According to RPBE on rescaled r2SCAN geometries, a free-standing [100] nanowire (d = 0.81 nm) of Al₃Hf (I4/mmm, no. 139) (D022 structure, 12 atoms per repeat, as Al9Hf3) (remark: this method missed its lab check on elements' work functions) has a Φ of 3.80 eV.

At the PBEsol on rescaled r2SCAN geometries level, a free-standing (001) nanofilm (thickness 1.28 nm) of RhSi (Pnma, no. 62) (16 atomic layers, both faces Si-terminated and cut 0.93 Å above the next Rh layer) (remark: this method missed its lab check on elements' work functions) shows a Φ of 4.76 eV.

At the rev-vdW-DF2//r2SCAN+rVV10 level, bare Ag(111) following fluorine adsorption, 20.8 × 10¹⁴ cm⁻² F added (0.86 nm² cell) (remark: a rebuilt layer, which a real surface needn't reach; r2SCAN+rVV10 missed its lab check on level shifts) shows a surface work function of 7.11 eV and a modification-induced work function change, ΔΦ of 2.37 eV.

According to r²SCAN, a free-standing [21̄1̄0] nanowire (d = 1.6 nm) of Al₃Ir (P6₃/mmc, no. 194) (56 atoms per repeat, as Al42Ir14) (remark: this method missed its lab check on elements' work functions; partly reconstructed from the ideal cut) has a Φ of 4.11 eV.

According to r²SCAN, a free-standing [110] nanowire (d = 0.48 nm) of Mo₂N (I4₁/amd, no. 141) (9 atoms per repeat, as Mo6N3) (remark: this method missed its lab check on elements' work functions; partly reconstructed from the ideal cut; magnetic here, unlike the bulk, perhaps spuriously; counted from a Fermi level inside its gap) has a Φ of 3.83 eV.

At the PBEsol on rescaled r2SCAN geometries level, a free-standing [010] nanowire (d = 0.49 nm) of Cu₃Al (Pmmn, no. 59) (with the a axis shorter than b, 8 atoms per repeat, as Al2Cu6) (remark: this method missed its lab check on elements' work functions; run without spin, though it may be magnetic) shows a Φ of 4.29 eV.

According to rev-vdW-DF2, an adlayer of Cp on Al-terminated D023-ZrAl3(110) (2.45 nm² cell) has an eΦ at an adsorbate coverage of 2.4 per nm² of 4.05 eV, a Δq_Bader per adsorbate (mean, negative for electron gain) at 2.4 nm⁻² of -0.78 e, an eΦ at an adsorbate coverage of 2.9 per nm² of 4.11 eV, a Δq_Bader per adsorbate (mean, negative for electron gain) at 2.9 nm⁻² of -0.77 e, an eΦ at an adsorbate coverage of 3.3 per nm² of 4.07 eV and a Δq_Bader per adsorbate (mean, negative for electron gain) at 3.3 nm⁻² of -0.77 e.

At the RPBE//r2SCAN+rVV10 level, initially bare Al(100), after adsorbing 6.3 I per nm² (1.27 nm² cell) (remark: a rebuilt layer, which a real surface needn't reach; r2SCAN+rVV10 missed its lab check on level shifts) shows a surface work function of 5.01 eV and a modification-induced work function change, ΔΦ of 0.77 eV.

According to r²SCAN, a free-standing [21̄1̄0] nanowire (d = 1.08 nm) of Ta₂N (P3̄m1, no. 164) (21 atoms per repeat, as Ta14N7) (remark: this method missed its lab check on elements' work functions; magnetic here, unlike the bulk, perhaps spuriously) has a Φ of 4.21 eV.

At the rev-vdW-DF2//r2SCAN+rVV10 level, bare Mo(100) following bromine adsorption, 1.3 × 10¹⁴ cm⁻² Br added (0.79 nm² cell) (remark: a rebuilt layer, which a real surface needn't reach; r2SCAN+rVV10 missed its lab check on level shifts; r2SCAN+rVV10's magnetism here may be an artefact) shows a surface work function of 4.32 eV and a modification-induced work function change, ΔΦ of -0.04 eV.

According to rev-vdW-DF2//r2SCAN+rVV10, bare Rh(100) following fluorine adsorption, 13.9 × 10¹⁴ cm⁻² F added (1.15 nm² cell) (remark: r2SCAN+rVV10 missed its lab check on level shifts) has a surface work function of 7.51 eV and a modification-induced work function change, ΔΦ of 2.14 eV.

At the RPBE on rescaled r2SCAN geometries level, a free-standing [100] nanowire (d = 0.46 nm) of Nb (Im3̄m, no. 229) (3 atoms per repeat) (remark: this method missed its lab check on elements' work functions) shows a Φ of 3.34 eV.

At the PBEsol on rescaled r2SCAN geometries level, a free-standing 1.01 nm diameter [100] nanowire of TiAl (P4/mmm) (indices of the four-atom cell, 20 atoms per repeat, as Al10Ti10) (remark: this method missed its lab check on elements' work functions) shows a Φ of 3.57 eV.

According to RPBE on rescaled r2SCAN geometries, a free-standing (110) nanofilm (thickness 1.14 nm) of Cu (Fm3̄m, no. 225) (9 atomic layers, with 5.5 H atoms/nm² adsorbed in an ordered layer on the top face) (remark: this method missed its lab check on elements' work functions) has a work function Φ averaged over both faces of 4.53 eV.

According to rev-vdW-DF2//r2SCAN+rVV10, bare Ru(101̄0) following chlorine adsorption, 6.5 × 10¹⁴ cm⁻² Cl added (0.92 nm² cell) (remark: r2SCAN+rVV10 missed its lab check on level shifts; r2SCAN+rVV10's magnetism here may be an artefact) has a surface work function of 5.16 eV and a modification-induced work function change, ΔΦ of 0.14 eV.

At the r²SCAN level, a free-standing 1.28 nm diameter [001] nanowire of TiSi2 (Fddd) (with a the shortest axis and c the longest, 78 atoms per repeat, as Ti26Si52) (remark: this method missed its lab check on elements' work functions; partly reconstructed from the ideal cut; magnetic here, unlike the bulk, perhaps spuriously) shows a Φ of 3.85 eV.

At the r2SCAN+rVV10 level, bare Au(111) following oxygen adsorption, 1.1 × 10¹⁴ cm⁻² O added (0.87 nm² cell) (remark: this method missed its lab check on level shifts) shows a surface work function of 5.48 eV and a modification-induced work function change, ΔΦ of 0.21 eV.

According to r²SCAN, a free-standing 1.12 nm thick (110) film of W (Im-3m) (5 atomic layers, with 7 H atoms/nm² adsorbed in an ordered layer on the top face) (remark: this method missed its lab check on elements' work functions) has a work function Φ averaged over both faces of 4.70 eV.

According to rev-vdW-DF2, an adlayer of iPr-amd on Al-terminated Ni2Al3(10-11) (1.93 nm² cell, iPr-amd: N,N'-diisopropylacetamidinate) has an eΦ at an adsorbate coverage of 2.1 per nm² of 2.31 eV and a Δq_Bader per adsorbate (mean, negative for electron gain) at 2.1 nm⁻² of -1.09 e.

According to r2SCAN+rVV10, N/NiAl(110) with 8.7 N atoms nm⁻² adsorbed on the originally clean surface (0.92 nm² cell) (remark: a rebuilt layer, which a real surface needn't reach; this method missed its lab check on level shifts) has a surface work function of 4.01 eV and a modification-induced work function change, ΔΦ of -0.86 eV.

According to PBEsol on rescaled r2SCAN geometries, a free-standing [010] nanowire (d = 0.61 nm) of Ru₂Si (Pnma, no. 62) (9 atoms per repeat, as Ru6Si3) (remark: this method missed its lab check on elements' work functions) has a Φ of 4.36 eV.

At the r2SCAN on rescaled PBEsol geometries level, a free-standing [110] nanowire (d = 0.99 nm) of Co (Fm3̄m, no. 225) (18 atoms per repeat) (remark: this method missed its lab check on elements' work functions) shows a Φ of 4.50 eV.

According to rev-vdW-DF2, an adlayer of hfac on Al/Cu-terminated η2-CuAl(001) (axes b < c < a) (1.48 nm² cell, hfac: hexafluoroacetylacetonate) has an eΦ at an adsorbate coverage of 2.7 per nm² of 4.98 eV and a Δq_Bader per adsorbate (mean, negative for electron gain) at 2.7 nm⁻² of -1.49 e.

According to RPBE on rescaled r2SCAN geometries, a free-standing 1.13 nm thick (112) film of NbAs (I41md) (10 atomic layers, unlike faces with the top one Nb-terminated, with 3.2 Cl atoms/nm² adsorbed in an ordered layer on the top face) (remark: this method missed its lab check on elements' work functions) has a work function Φ averaged over both faces of 4.40 eV.

According to rev-vdW-DF2//r2SCAN+rVV10, initially clean NbN(100) with 2.6 nm⁻² of N replaced, each by 3 Cl (0.78 nm² cell) has a surface work function of 6.00 eV and a modification-induced work function change, ΔΦ of 2.44 eV.

According to PBEsol on rescaled r2SCAN geometries, a free-standing [100] nanowire (d = 0.45 nm) of Ta₂Si (I4/mcm, no. 140) (6 atoms per repeat, as Ta4Si2) (remark: this method missed its lab check on elements' work functions) has a Φ of 3.93 eV.

According to rev-vdW-DF2, an adlayer of chd on Al/Ru-terminated RuAl(110) (1.77 nm² cell, chd: 1,3-cyclohexadiene) has an eΦ at an adsorbate coverage of 2.3 per nm² of 3.73 eV, a Δq_Bader per adsorbate (mean, negative for electron gain) at 2.3 nm⁻² of -0.52 e, an eΦ at an adsorbate coverage of 3.4 per nm² of 3.55 eV, a Δq_Bader per adsorbate (mean, negative for electron gain) at 3.4 nm⁻² of -0.55 e, an eΦ at an adsorbate coverage of 3.9 per nm² of 3.49 eV and a Δq_Bader per adsorbate (mean, negative for electron gain) at 3.9 nm⁻² of -0.53 e.

At the r2SCAN+rVV10 level, bare Ir(111) following oxygen adsorption, 1.3 × 10¹⁴ cm⁻² O added (0.76 nm² cell) (remark: this method missed its lab check on level shifts) shows a surface work function of 5.74 eV and a modification-induced work function change, ΔΦ of 0.09 eV.

At the RPBE//r2SCAN+rVV10 level, initially clean ZrN(100) with 9.5 nm⁻² of N replaced, each by 3 F (0.84 nm² cell) (remark: a rebuilt layer, which a real surface needn't reach; its electronic state is in doubt) shows a surface work function of 5.03 eV and a modification-induced work function change, ΔΦ of 2.91 eV.